DFT results

With r2SCAN+rVV10, we obtain for the reaction Al-O + H2O → Al-OH + H-O of one molecule with one Al-O bond in amorphous Zr2Al2O7 (at one 1.75 Å bond picked for a low transition state, with the attacked Al bonded to 4 O, and the leaving O to 2 Al and 1 Zr at angles of 108° and 112° to the bond) (remark: a learned potential made the glass; other bonds change too; the molecule falls apart with no barrier; the attacked bond doesn't fully break) a ZPE-corrected minus uncorrected reaction energy (both measured from the free gas and the empty glass) of 0.14 eV.
With r2SCAN+rVV10, we obtain for the reaction O-H* + HfCp(NMe2)3 → O-Hf(C5H5)(NMe2)2* + HNMe2 (first ligand exchange) on hydroxylated monoclinic ZrO2(001), with 7.5 bridging OH per nm² (simulation box cross-sectional area: 1.07 nm2) a vibrational zero-point energy of the separated products relative to the separated reactants of 0.00 eV.